| compound | symmetry | case | functional | remark | result |
|---|---|---|---|---|---|
| K2S | Fm-3m | +3% uniaxial strain along [111] | PET-OMat-S (machine-learned potential) | - | strain energy 1.891 meV/atom; stress along the uniaxial loading direction (positive for tension) 0.586 GPa |
| zinc blende ZnSe | - | ε = +2% along [111], all other strain components zero | DFT-PBE | - | strain energy 3.659 meV/atom; stress along the uniaxial loading direction (positive for tension) 1.937 GPa |
| wurtzite ZnS | - | ε_biax = -2% in the (11-20) plane | PET-OMat-S+D3(BJ) (machine-learned potential) | - | strain energy 6.622 meV/atom; average in-plane normal stress (+ tensile, − compressive) -2.646 GPa |
| cubic BAs | - | ε_biax = +1.2% in the (110) plane | DFT (LDA) | - | strain energy 4.304 meV/atom; average in-plane normal stress (+ tensile, − compressive) 4.257 GPa |
| L12 LaPd3 | Pm-3m | ε_biax = -1.2% in the (001) plane | PET-OMAD-S (machine-learned potential) | - | strain energy 7.860 meV/atom; average in-plane normal stress (+ tensile, − compressive) -5.784 GPa |
| fcc Cu | - | ε_biax = -1.5% in the (001) plane | ADP (force field) | - | strain energy 2.100 meV/atom; average in-plane normal stress (+ tensile, − compressive) -1.979 GPa |
| AlB2N3 | I-4m2 | ε_biax = -0.5% in the (100) plane | PET-OMat-S (machine-learned potential) | - | strain energy 0.931 meV/atom; average in-plane normal stress (+ tensile, − compressive) -3.955 GPa |
| niningerite (MgS) | - | ε_biax = -1% in the (001) plane | PET-OMat-S (machine-learned potential) | - | strain energy 1.790 meV/atom; average in-plane normal stress (+ tensile, − compressive) -1.646 GPa |
| zinc blende GaAs | F-43m | ε_biax = -1.5% in the (111) plane | DFT-PBEsol | - | strain energy 5.371 meV/atom; average in-plane normal stress (+ tensile, − compressive) -2.540 GPa |
| hexagonal InN | - | ε_biax = +4.5% in the (0001) plane | PET-MAD-S 1.6+D3(BJ) (machine-learned potential) | - | strain energy 44.76 meV/atom; average in-plane normal stress (+ tensile, − compressive) 9.563 GPa |
| hcp Cd | P63/mmc | ε_[0001] = +0.8%, uniaxial | DFT-PBEsol | doubtful: the k-mesh, or the interpolation on it, may be too coarse | strain energy 0.286 meV/atom; stress along the uniaxial loading direction (positive for tension) 0.667 GPa |
| zinc blende CdSe | - | ε_biax = +0.8% in the (001) plane | vdW-DF-cx | - | strain energy 0.407 meV/atom; average in-plane normal stress (+ tensile, − compressive) 0.290 GPa |
| alpha-Ti | - | ε_biax = -1.6% in the (0001) plane | PET-MAD-S 1.6 (machine-learned potential) | - | strain energy 5.730 meV/atom; average in-plane normal stress (+ tensile, − compressive) -3.318 GPa |
| Si2CSn | Fmm2 | +2% uniaxial strain along [001], other dimensions held | rev-vdW-DF2 | - | strain energy 3.989 meV/atom; stress along the uniaxial loading direction (positive for tension) 3.298 GPa |
| Janus SnSSe | P3m1 | ε_biax = +1% in the (0001) plane | PBEsol+D3(BJ) | - | strain energy 1.773 meV/atom; average in-plane normal stress (+ tensile, − compressive) 1.263 GPa |
| hexagonal MgB2 | - | ε_[11-20] = -0.5%, uniaxial | PET-OMat-S (machine-learned potential) | - | strain energy 0.342 meV/atom; stress along the uniaxial loading direction (positive for tension) -2.181 GPa |